Simulation summary

tetragonal CuPtLaGe2 (#129) by r2SCAN meta-GGA → electrons per atom (filled shells, La 5d) 2.2, band centre from the Fermi level (filled shells, La 5d) -2.69 eV, electrons per atom (filled shells, La 4f) 0.2, band centre from the Fermi level (filled shells, La 4f) -1.88 eV, electrons per atom (filled shells, Pt 5d) 8.9, band centre from the Fermi level (filled shells, Pt 5d) -4.11 eV
tetragonal Mo2VSi (#131) by r2SCAN meta-GGA → electrons per atom (filled shells, V 3d) 4.0, band centre from the Fermi level (filled shells, V 3d) -1.86 eV, electrons per atom (filled shells, Mo 4d) 5.4, band centre from the Fermi level (filled shells, Mo 4d) -3.00 eV, electrons per atom (filled shells, Si 3p) 2.9, band centre from the Fermi level (filled shells, Si 3p) -4.15 eV
RaSb (P-62m) by r2SCAN+rVV10 → electrons per atom (filled shells, Sb 5s) 1.8, band centre from the valence band top (filled shells, Sb 5s) -8.11 eV, electrons per atom (filled shells, Sb 5p) 4.5, band centre from the valence band top (filled shells, Sb 5p) -1.27 eV
orthorhombic Ti6PdN4 (#63) by r2SCAN meta-GGA → electrons per atom (filled shells, Pd 4d) 9.1, band centre from the Fermi level (filled shells, Pd 4d) -4.17 eV, electrons per atom (filled shells, Ti 3d) 2.6, band centre from the Fermi level (filled shells, Ti 3d) -2.96 eV, electrons per atom (filled shells, N 2p) 4.2, band centre from the Fermi level (filled shells, N 2p) -5.43 eV
tetragonal Sc2Ba3O5Te (#123) by r2SCAN meta-GGA → electrons per atom (filled shells, Ba 5p) 5.9, band centre from the valence band top (filled shells, Ba 5p) -12.24 eV, electrons per atom (filled shells, Sc 3d) 1.3, band centre from the valence band top (filled shells, Sc 3d) -3.52 eV, electrons per atom (filled shells, O 2p) 5.1, band centre from the valence band top (filled shells, O 2p) -3.03 eV
Tl5PaSe5 (C2/m) by r2SCAN+rVV10 → electrons per atom (filled shells, Se 4p) 4.4, band centre from the valence band top (filled shells, Se 4p) -1.95 eV
tetragonal Ga4Au3IrCa2 (#115) by r2SCAN meta-GGA → electrons per atom (filled shells, Ir 5d) 8.2, band centre from the Fermi level (filled shells, Ir 5d) -2.63 eV, electrons per atom (filled shells, Au 5d) 9.6, band centre from the Fermi level (filled shells, Au 5d) -5.41 eV, electrons per atom (filled shells, Ga 4s) 1.3, band centre from the Fermi level (filled shells, Ga 4s) -6.68 eV
triclinic CoLu6Br10 (#2) by r2SCAN+rVV10 → electrons per atom (filled shells, Br 4p) 5.3, band centre from the valence band top (filled shells, Br 4p) -4.96 eV
triclinic C6H9CdCl2N3S (#2) by r2SCAN+rVV10 → electrons per atom (filled shells, Cd 4d) 10, band centre from the valence band top (filled shells, Cd 4d) -6.62 eV, electrons per atom (filled shells, C 2p) 2.7, band centre from the valence band top (filled shells, C 2p) -4.60 eV, electrons per atom (filled shells, N 2p) 3.5, band centre from the valence band top (filled shells, N 2p) -5.28 eV
tetragonal MnCs2Br4Cl2 (#139) by r2SCAN+U+rVV10 → electrons per atom (filled shells, Cl 3p) 5.5, band centre from the valence band top (filled shells, Cl 3p) -2.19 eV
AgMo3O6(PO4)2 (P21/m) by r2SCAN+U → electrons per atom (filled shells, Ag 4d) 9.9, band centre from the valence band top (filled shells, Ag 4d) -1.12 eV, electrons per atom (filled shells, Mo 4d) 3.4, band centre from the valence band top (filled shells, Mo 4d) -4.99 eV, electrons per atom (filled shells, P 3p) 1.0, band centre from the valence band top (filled shells, P 3p) -6.43 eV
CeVOTe2 (C2/m) by r2SCAN meta-GGA → electrons per atom (filled shells, Ce 5d) 1.6, band centre from the Fermi level (filled shells, Ce 5d) -4.19 eV, electrons per atom (filled shells, Ce 4f) 1.2, band centre from the Fermi level (filled shells, Ce 4f) -0.65 eV, electrons per atom (filled shells, V 3d) 3.7, band centre from the Fermi level (filled shells, V 3d) -1.32 eV
monoclinic Ag2PtLa8 (#12) by r2SCAN meta-GGA → electrons per atom (filled shells, La 5d) 2.3, band centre from the Fermi level (filled shells, La 5d) -1.26 eV, electrons per atom (filled shells, La 4f) 0.1, band centre from the Fermi level (filled shells, La 4f) -1.15 eV, electrons per atom (filled shells, Pt 5d) 8.9, band centre from the Fermi level (filled shells, Pt 5d) -3.52 eV
monoclinic InMg6Ba2 (#12) by r2SCAN meta-GGA → electrons per atom (filled shells, Ba 5p) 6.0, band centre from the Fermi level (filled shells, Ba 5p) -14.10 eV, electrons per atom (filled shells, In 5s) 1.7, band centre from the Fermi level (filled shells, In 5s) -5.26 eV, electrons per atom (filled shells, In 5p) 3.7, band centre from the Fermi level (filled shells, In 5p) -1.44 eV
tetragonal Pd3RuLa2As4 (#115) by r2SCAN meta-GGA → electrons per atom (filled shells, Pd 4d) 9.2, band centre from the Fermi level (filled shells, Pd 4d) -3.86 eV, electrons per atom (filled shells, As 4s) 1.6, band centre from the Fermi level (filled shells, As 4s) -11.63 eV, electrons per atom (filled shells, As 4p) 3.5, band centre from the Fermi level (filled shells, As 4p) -4.04 eV
monoclinic SnPt3Sb5 (#10) by r2SCAN meta-GGA → electrons per atom (filled shells, Sb 5s) 1.7, band centre from the Fermi level (filled shells, Sb 5s) -9.59 eV, electrons per atom (filled shells, Sb 5p) 3.3, band centre from the Fermi level (filled shells, Sb 5p) -3.46 eV
Sr3ScBi3 (C2/m) by r2SCAN+rVV10 → electrons per atom (filled shells, Sc 3d) 1.8, band centre from the valence band top (filled shells, Sc 3d) -1.24 eV, electrons per atom (filled shells, Bi 6s) 1.8, band centre from the valence band top (filled shells, Bi 6s) -9.95 eV, electrons per atom (filled shells, Bi 6p) 4.6, band centre from the valence band top (filled shells, Bi 6p) -1.37 eV
orthorhombic Ni3K2Te4 (#69) by r2SCAN+rVV10 → electrons per atom (filled shells, Te 5p) 4.6, band centre from the valence band top (filled shells, Te 5p) -3.51 eV
trigonal PaGeMoO6 (#163) by r2SCAN+U → electrons per atom (filled shells, Pa 6d) 1.5, band centre from the valence band top (filled shells, Pa 6d) -4.50 eV, electrons per atom (filled shells, Pa 5f) 1.5, band centre from the valence band top (filled shells, Pa 5f) -2.78 eV, electrons per atom (filled shells, Ge 4s) 0.6, band centre from the valence band top (filled shells, Ge 4s) -8.66 eV
orthorhombic AuLaOTe (#67) by r2SCAN meta-GGA → electrons per atom (filled shells, La 5d) 1.4, band centre from the valence band top (filled shells, La 5d) -4.10 eV, electrons per atom (filled shells, La 4f) 0.2, band centre from the valence band top (filled shells, La 4f) -3.25 eV, electrons per atom (filled shells, Au 5d) 9.8, band centre from the valence band top (filled shells, Au 5d) -3.98 eV
KSrCuBr4 (P21/m) by r2SCAN+rVV10 → electrons per atom (filled shells, K 3p) 6.0, band centre from the valence band top (filled shells, K 3p) -13.82 eV, electrons per atom (filled shells, Cu 3d) 9.9, band centre from the valence band top (filled shells, Cu 3d) -0.75 eV, electrons per atom (filled shells, Br 4p) 5.7, band centre from the valence band top (filled shells, Br 4p) -3.26 eV
orthorhombic Al2AuMgLa (#44) by r2SCAN meta-GGA → electrons per atom (filled shells, Al 3p) 2.5, band centre from the Fermi level (filled shells, Al 3p) -2.40 eV
monoclinic Al6Pd3Mg (#11) by r2SCAN meta-GGA → electrons per atom (filled shells, Pd 4d) 9.3, band centre from the Fermi level (filled shells, Pd 4d) -4.28 eV, electrons per atom (filled shells, Al 3p) 2.2, band centre from the Fermi level (filled shells, Al 3p) -3.72 eV
orthorhombic MnCoCuO4 (#20) by r2SCAN+U → electrons per atom (filled shells, O 2p) 5.1, band centre from the valence band top (filled shells, O 2p) -3.75 eV
tetragonal GaPd4Y5 (#123) by r2SCAN meta-GGA → electrons per atom (filled shells, Y 4d) 2.0, band centre from the Fermi level (filled shells, Y 4d) -2.36 eV, electrons per atom (filled shells, Pd 4d) 9.3, band centre from the Fermi level (filled shells, Pd 4d) -3.39 eV, electrons per atom (filled shells, Ga 4s) 1.2, band centre from the Fermi level (filled shells, Ga 4s) -6.34 eV
monoclinic GaTlF4 (#15) by r2SCAN meta-GGA → electrons per atom (filled shells, Tl 6s) 1.8, band centre from the valence band top (filled shells, Tl 6s) -1.54 eV, electrons per atom (filled shells, Tl 6p) 0.4, band centre from the valence band top (filled shells, Tl 6p) -2.85 eV, electrons per atom (filled shells, Ga 4s) 0.4, band centre from the valence band top (filled shells, Ga 4s) -6.42 eV
triclinic KP15 (#2) by r2SCAN+rVV10 → electrons per atom (filled shells, K 3p) 6.0, band centre from the valence band top (filled shells, K 3p) -13.68 eV, electrons per atom (filled shells, P 3p) 3.4, band centre from the valence band top (filled shells, P 3p) -3.83 eV
orthorhombic AgYOS (#54) by r2SCAN meta-GGA → electrons per atom (filled shells, Ag 4d) 9.8, band centre from the valence band top (filled shells, Ag 4d) -3.68 eV, electrons per atom (filled shells, Y 4d) 1.3, band centre from the valence band top (filled shells, Y 4d) -3.11 eV, electrons per atom (filled shells, O 2p) 4.9, band centre from the valence band top (filled shells, O 2p) -2.75 eV
cubic Mo4GaTe4S4 (#216) by r2SCAN meta-GGA → electrons per atom (filled shells, Ga 4s) 1.1, band centre from the valence band top (filled shells, Ga 4s) -7.67 eV, electrons per atom (filled shells, Ga 4p) 2.0, electrons per atom (filled shells, Mo 4d) 5.2, band centre from the valence band top (filled shells, Mo 4d) -2.55 eV, electrons per atom (filled shells, Te 5s) 1.7
tetragonal Ga2InSc3 (#123) by r2SCAN meta-GGA → electrons per atom (filled shells, Ga 4s) 1.2, band centre from the Fermi level (filled shells, Ga 4s) -6.61 eV, electrons per atom (filled shells, Ga 4p) 2.4, band centre from the Fermi level (filled shells, Ga 4p) -2.57 eV
orthorhombic Hf4GeN2 (#63) by r2SCAN meta-GGA → electrons per atom (filled shells, Hf 5d) 2.8, band centre from the Fermi level (filled shells, Hf 5d) -3.23 eV, electrons per atom (filled shells, Ge 4s) 1.2, band centre from the Fermi level (filled shells, Ge 4s) -9.88 eV, electrons per atom (filled shells, Ge 4p) 3.0, band centre from the Fermi level (filled shells, Ge 4p) -3.66 eV
triclinic Sn2MnRbBr8 (#2) by r2SCAN+U+rVV10 → electrons per atom (filled shells, Sn 5p) 1.6, electrons per atom (filled shells, Br 4p) 5.4, band centre from the Fermi level (filled shells, Br 4p) -2.30 eV